Simulation summary

reaction [Ta(C4H3O6)(OH)3]⁻ + H2O ⇌ [Ta(C4H3O6)(OH)4]²⁻ + H⁺ in aqueous solution, ligand, in any protonation state: L-tartrate by ωB97M-V/SMD//B3LYP-D4 with 12 explicit outer waters (remark: this method missed its lab check; the method's mean absolute error on like measurements is 1.6 log units) → −log₁₀ K_a (T = 25 °C) 7.8, standard reaction Gibbs energy at 25 °C 44.8 kJ mol⁻¹
acid ionization of [Co(C2H7NO)(H2O)4]³⁺ in water to H⁺ and the conjugate base [Co(C2H6NO)(H2O)4]²⁺, ligand, in any protonation state: ethanolamine by PBE0-D3(BJ)/SMD//B3LYP-D4 with 12 explicit outer waters (remark: the same calculation in ωB97M-V/SMD missed its lab check; the method's mean absolute error on like measurements is 2.2 log units) → −log₁₀ K_a (T = 25 °C) 1.6